DFT results

freestanding InSe monolayer with one Se vacancy
functional: rev-vdW-DF2
remark: such values missed their lab check
(+1/+2) CTL above the VBM: -0.40 eV
(+1/+2) CTL below the CBM: 1.86 eV
ε(+2/+1) − E_vac: -6.56 eV
(0/+1) CTL above the VBM: 0.01 eV
donor ionization energy (0/+1): 1.45 eV
ε(+1/0) − E_vac: -6.15 eV

tetragonal (P42/nmc) Hf0.5Zr0.5O2 with V on 6.25% of the cation sites and N on 3.12% of the anion sites, stress-free, one quasi-random Hf15Zr15V2O62N2 cell
functional: r²SCAN
remark: not checked against measurements; the tetragonal cell is distorted, and is tetragonal only on average; the cell is held, and may deform if free; the atoms moved further after the cell was relaxed, which leaves some stress
orientationally averaged ε∞: 5.08

adsorbed SiH2I2 on the Si-terminated (011) surface of MnP-type RhSi (axis convention b < a < c)
functional: rev-vdW-DF2
remark: some starts fell apart, so it may be short-lived
shortest adsorbate-to-substrate I–Rh bond distance: 3.21 Å
I–Si bond length in the adsorbate: 2.48 Å
longest Si-H bond length in the adsorbate: 1.53 Å

gas-phase dissociative ionization e⁻ + Pd(allyl)(NH2) → Pd(allyl)⁺ + NH2 + 2 e⁻
functional: ωB97M-V//ωB97X-D3(BJ)
remark: not checked against measurements
thermochemical reaction threshold ΔE(0 K): 9.06 eV